Computed values

With ωB97X-D3(BJ), we obtain for gaseous IrI(CO)⁻ (doublet, anion of: carbonyliodoiridium) an Ir–I distance of 2.619 angstrom, an Ir–C distance of 1.801 angstrom and a θ(C–Ir–I) of 180 °. Calculations on Au_Si in silicon (Si) (1×10²⁰ cm⁻³ of defects in the +1 charge state, neglecting phonon-carrier scattering) with PBEsol (partly with r²SCAN force constants) + T-matrix and Boltzmann transport (remark: the same calculation in r2SCAN missed its lab check on dopants that give free carriers; rough, as its electronic state depends on the k-points; the force constants are rough; sensitive to a small gap between the defect's levels) yield a lattice thermal conductivity κ_L at 300 K in the mass-only approximation for defect scattering of 50.5 W/(m·K) and a lattice thermal conductivity at 300 K with defect scattering from force-constant changes only of 35.3 W/(m·K). Calculations on the Ruddlesden-Popper phase Sr3Ti2O7 (epitaxial (001) film at +0.5% misfit strain, I4/mmm symmetry, axes referred to the undistorted Ruddlesden-Popper cell, a ≤ b) with DFT (LDA) (remark: the same calculation in PBEsol on the r2SCAN+rVV10 structure missed its lab check) yield an ε_∞,aa of 5.53, an ε_∞ (E ∥ b) of 5.53 and an ε_∞ along c of 5.30. Calculations on F-43m InAs containing 5.6×10²⁰ cm⁻³ of Si_As defects (3.12% of As sites) (regular array of uncharged dopant atoms, r2SCAN+rVV10-optimized cell of the undoped host, spin-orbit effects omitted) with TASK on r²SCAN geometries (remark: not checked against measurements) yield a dopant-induced VB edge shift (host-core reference) of 0.099 eV, an unfolded weight at the valence band edge E_v of 96 %, a percentage contribution of silicon to the valence band maximum (VBM) of 3.9 %, a doping-induced conduction band edge shift (aligned at the host cores) of 0.106 eV, a conduction-band-edge spectral weight after doping of 98 % and a Si-projected weight of the conduction-band edge of 1.2 %. With ωB97M-V//r²SCAN+rVV10, we obtain for the reaction [C2H3O2]* + HfCpCl3 → Cl* + [C2H3O2]Hf(C5H5)Cl2 (HfCpCl3 = trichloro(cyclopentadienyl)hafnium) at a full inhibitor layer of acetic acid (bound by AcOH + OH* → C2H3O2* + H2O; 3.4 per nm²) on amorphous SiO2 with 4.1 OH per nm² (1.45 nm² cell) (remark: not checked against measurements; an unconfirmed saddle; one patch of a glass that a learned potential made; the slab has a lower form) a TS energy relative to separated reactants of -0.03 eV and a transition-state energy relative to the adsorbed state of 0.98 eV. Calculations on wz-AlN with a cation-site B concentration of 16.7% ((0001) growth plane, +1% biaxial strain, one quasi-random Al40B8N48 simulation cell, free of domain walls) with DFT (PBEsol) (remark: not checked against measurements) yield an elastic stiffness C11 of 389 GPa, an elastic stiffness C12 of 130 GPa, an elastic stiffness C13 of 117 GPa, an elastic stiffness C33 of 356 GPa and an elastic stiffness C44 of 125 GPa. With r²SCAN+rVV10, we obtain for polar orthorhombic (Pca21) Hf0.5Zr0.5O2 with Y on 6.25% of the cation sites, Ge on 3.12% of the cation sites and compensating vacancies on 1.56% of the O sites (stress-free, one quasi-random Zr15Hf14Y2GeO63 cell) an effective coordination number of germanium of 4.0, an average bond length of Ge of 1.809 angstrom, an effective coordination number of oxygen of 3.3 and an average bond length of O of 2.121 angstrom. Calculations on the reaction Si-N + H2S → Si-SH + H-N of one molecule with one Si-N bond in amorphous silicon nitride with 20 at.% incorporated H (SiN:H, simulated as Si44N62H26) (at one 1.77 Å bond picked as typical, with the attacked Si bonded to 1 H and 3 N, and the leaving N to 3 Si at angles of 106° and 126° to the bond, with the molecule beside it, before it reacts) with r²SCAN+rVV10 (remark: the glass is a bond-switching model) yield a Bader charge on the attacked Si atom of 2.98 e, a Bader charge q(N) of the leaving atom of -2.30 e, a QTAIM charge of the molecule's S atom of 0.00 e and a QTAIM charge of the transferred H atom of -0.01 e. Calculations on a Si dangling bond back-bonded to three O atoms near the interface of SiO2 on Si0.5Ge0.5(001) strained to Si (3.6 Å into the amorphous SiO2 from interface 2, total charge 0, reaction: Si• + HF → Si-F + H) with HISS (remark: one path at one site in one model; the released atom ends up bonded, not free; not checked against measurements) yield an activation barrier in the forward direction of 1.21 eV. With HSE06-D3(BJ)//r²SCAN+rVV10, we obtain for the reaction N-H* + MoCl5 → N-MoCl4* + HCl at a full inhibitor layer of butanoic acid (bound by nPrCOOH + NH2* → C4H7O2* + NH3; 4.3 per nm²), less one molecule per cell, on amorphous Si3N4 with 4.3 NH2 and 4.3 NH per nm² (1.16 nm² cell) (remark: not checked against measurements; from a constrained structure, not a true saddle; its edge-sharing tetrahedra may be unusually reactive; one patch of a glass that a learned potential made; the slab has a lower form; the true top may be higher) a TS energy relative to separated reactants of 0.17 eV, a transition-state energy relative to the adsorbed state of 1.16 eV and a ΔE_TS, inhibited minus uninhibited surface, each at its best site of 1.44 eV. With DFT (r2SCAN), we obtain for an O atom (bonded to 3 In; 3.18 Å from the defect) at interstitial H (charge -1; as a hydroxyl; nearest metals Zn at 2.5 Å, In at 2.6 Å, In at 2.6 Å, In at 3.0 Å and In at 3.3 Å) in amorphous In-Ga-Zn-O (In:Ga:Zn = 10:1:1) (remark: not checked against measurements; a learned potential made the glass; it may ionize in a larger cell; metals trap two of the electrons, and in HSE06 such forms are almost never as stable as charge +1; without the cell's charged background, about 0.2 eV higher per unit of positive charge; with the core hole its sign may differ) an initial-state contribution to the O 1s binding energy shift from the average over O atoms in the defect-free film of -0.09 eV and a change in the atom's initial-state O 1s binding energy on introducing the defect of -0.10 eV. Calculations on an intermediate of the gas-phase ligand exchange Al(N(CH3)2)3 + Al(CH3)3 → Al(N(CH3)2)2(CH3) + Al(N(CH3)2)(CH3)2 (singlet, with both the old and the new bonds) with PBE0-D3(BJ)//ωB97X-D3(BJ) (remark: not checked against measurements) yield a ΔH(298 K) relative to separated reactants of -151.9 kJ/mol. With PBEsol ΔSCF on r²SCAN+rVV10 geometries, we obtain for a C atom (in CH3; bonded to 3 H, and to 3 Mo of the surface) of reacted InMe3 (split into CH3In (on Mo) and 2 × CH3 (on Mo)) on Mo(110) with one threefold-site O atom per two top-layer Mo atoms (2×1 periodicity) (surface coverage 0.89 nm⁻²) (remark: its lab check passed, but had no case like this; other products may be lower) a BE(C 1s) relative to the Fermi edge with single-line experimental calibration of 284.09 eV. Calculations on the reaction Ir(CO)3(NO)(g) + e⁻ → Ir(CO)2(NO)⁺(g) + CO(g) + 2e⁻ with PBE0-D3(BJ)//ωB97X-D3(BJ) (remark: not checked against measurements) yield a thermodynamic energy threshold E_thr at 0 K of 10.05 eV. With DFT (PBEsol), we obtain for the band of the C-H stretch of CH2 bonded to C and N (mixed with the symmetric C-H stretch of CH3 bonded to N; antisymmetric C-H stretch of CH2 bonded to C and N; the lower in wavenumber of 2 such; one mode per cell) at the reacting site after the step Ge-H* + Hf(NEtMe)4 → Ge-Hf(NEtMe)3* + HNEtMe on H-terminated Ge(100)-(2×1) (one H per dimer atom) (cell area 1.3 nm²) (remark: not checked against measurements; the product may have lower forms) an IR intensity per cell with the field normal to the surface of 0.0 km/mol. With HSE06 (partly with r²SCAN force constants) + T-matrix and Boltzmann transport, we obtain for P on O's site in ZnInGaO4 (space group R3m) (ordered model, (3 Ga + 1 Zn)-coordinated O site, charge +1, P relaxed off the site, no free-carrier scattering, averaged over directions) (remark: the same calculation in r2SCAN missed its lab check on dopants that give free carriers; the defect's scattering is probably a little low; the real, disordered material conducts heat much less well) a lattice heat conductivity for 1 × 10¹⁷ defects per cubic centimetre at 300 K of 25.4 W/(m·K), a phonon heat conductivity for 1 × 10¹⁸ defects per cubic centimetre at 300 K of 25.3 W/(m·K), a lattice thermal conductivity κ_l (300 K, 1e19 defects/cm³) of 24.1 W/(m·K), a lattice thermal conductivity at 300 K for a defect concentration of 1 × 10²⁰ cm⁻³ of 18.5 W/(m·K) and a lattice thermal conductivity κ_L (300 K, 1e21 defects/cm³) of 9.83 W/(m·K).